Simulation summary

CaZn2Sb2 (space group No. 164) was studied in GGA-PBEsol, where its density of states within about 0.4 eV of the Fermi level equals 0.067 states/eV per atom.
the (0001) alpha-quartz germania surface (space group No. 154) (t_film = 5.7 Å) was studied in AM05, where its calculated band gap equals 1.9 eV. As measured, bulk GeO2 (hexagonal, quartz type, P3121) has a band gap of 6.6 eV.